[r²SCAN] TiPd5Sn [P4/mmm]: average interband ε₂ between 800 and 2500 nm = 34
[r²SCAN] Y6Al3S14 [P3]: maximum ρλ over the transport axes = 596 ×10⁻¹⁶ Ω m², spin polarisation of the current = -82 %
[r²SCAN+U] MgFeSnF6 [C2]: Fe local moment = 3.42 μ_B
[r²SCAN] Ti4BiSb [I4mm]: absorption cross section per unit volume of a small sphere in water from 400 to 700 nm = 15 μm²/μm³, absorption cross section per unit volume of a small sphere in water from 700 to 1350 nm = 5.8 μm²/μm³
[r²SCAN] CaPuO4 [R-3m]: computed E_g = 0.33 eV
[r²SCAN+rVV10] ordered MgTe0.5Se0.5 [I-42d]: K/G = 2.95, longitudinal speed of sound = 4.23 km/s, transverse speed of sound = 2.05 km/s, Debye velocity = 2.30 km/s, Debye temperature (Θ_D) = 222 K, minimum lattice thermal conductivity = 0.49 W/m·K
[r²SCAN] La6RuSn2 [P-62m]: net magnetization = 0.13 μ_B/atom
[r²SCAN+U] Mn3GeO4 [Pmn21]: band gap pressure coefficient = -25.9 meV/GPa, computed ∂E_g/∂(ln V) = 2.25 eV, d(log moment)/d(log volume) = 0.16, bulk modulus B = 86.8 GPa